When Y5NiSe4 [#87] ((001) in-plane biaxial strain of +2.4%, no out-of-plane cell relaxation) is calculated with MACE-MPA-0 (machine-learned potential), the energy relative to the unstrained cell is 12.42 meV/atom and the mean in-plane stress, positive in tension is 3.167 GPa.
We ran r²SCAN on WCoPt2 [#123] (remark: not the ground state) and found that its density of states within about 0.2 eV of the Fermi level is 0.871 states/eV per atom, its mean Fermi velocity is 3.154 10⁵ m/s, its spin polarisation near the Fermi level is 12.47 % and its largest spin moment on one atom is 1.678 μB.
When GaAl3P2As2 [#35] is calculated with HSE06, the calculated band gap is 1.95 eV.
When Nb2AlMo [#225] is calculated with GGA-PBEsol, the volume is 16.4 Å³/atom.
When CaPAsO6 [P312] is calculated with HSE12, the electron effective mass is 0.55 m_e.
When MnGa2SbO8 [#65] (under 15 GPa pressure) is calculated with r²SCAN, the lattice constant a is 6.192 Å, the lattice constant b is 6.290 Å, the lattice constant c is 5.906 Å, the density is 6.412 g/cm³, the mean distance to the nearest neighbour is 1.868 Å and the shortest distance from O to its first shell of neighbours is 1.808 Å.
When KCdCrBr6 [P312] is calculated with HSE06, the calculated band gap is 3.19 eV.
When LaNa3Te3 [R-3] is calculated with HSE06, the calculated band gap is 2.92 eV.
When Au8In3Sn [R3m] is calculated with GGA-PBEsol, the formation energy is -0.05 eV/atom.
When LaAg2AlPb [#141] is calculated with PET-MAD-S 1.6 (machine-learned potential), the transverse speed of sound in a polycrystal is 1.786 km/s and the elastic Debye temperature is 208.8 K.
When IrCu2Te6 [#162] is calculated with LDA, the density of states within about 0.2 eV of the Fermi level is 0.608 states/eV per atom.
When Ge2Si [#139] (MoSi2-type before relaxation) is calculated with r²SCAN, the formation energy is 0.62 eV/atom.
We ran PET-OMat-S (machine-learned potential) on Sn4SbAs2 [Ama2] and found that its formation energy is 0.02 eV/atom.
We ran M11-L on LiVSe2 [R3m] (-0.75% biaxial strain in the (0001) plane) and found that its electron effective mass is 0.95 m_e.
We ran r²SCAN on CsTlTaCl6 [#156] (+3% equibiaxial strain in (0001)) and found that its volume is 30.5 Å³/atom.
We ran LAK on Ti5CoSi2 [P-4m2] (remark: doubtful: it includes the strain energy of another functional's geometry) and found that its formation energy is -0.32 eV/atom.
When Sr2CuSb2O8 [C2/m] (on the lattice of Sr2CuP2O8) is calculated with PBEsol0, the onset of strong absorption (10 per μm) is 5.874 eV, the reflectance at 589 nm is 7.835 %, the refractive index at 589 nm is 1.778, the extinction coefficient at 589 nm is 0.000, the refractive index at 193 nm is 2.209 and the extinction coefficient at 193 nm is 0.293.
When MoPt3 [#166] is calculated with r²SCAN, the formation energy is -0.18 eV/atom.
We ran HSE06 on AlInB8P6Sb4 [#6] (uniaxially strained by -2% along [010]) and found that its longest distance from Sb to its first shell of neighbours is 2.251 Å and its mean transverse strain is 0.333 %.
We ran TM on Al2SSe2 [I41md] (at 4 GPa) and found that its electron effective mass is 0.35 m_e.
We ran MACE-MPA-0 (machine-learned potential) on ScTa3B4 [Pmm2] and found that its lowest optical phonon at the zone centre (negative if imaginary) is 115.4 cm⁻¹.
We ran PET-OMAD-S+D3(BJ) (machine-learned potential) on SiHBr3 [#173] (under 2 GPa pressure) (remark: without LO-TO splitting) and found that its highest zone-center phonon is 2262 cm-1.
We ran GGA-PBEsol on Ta2Si [#140] and found that its density of states within about 0.2 eV of the Fermi level is 0.551 states/eV per atom.
When SrYMg4Pt2 [#38] is calculated with GGA-PBEsol, the volume is 22.5 Å³/atom.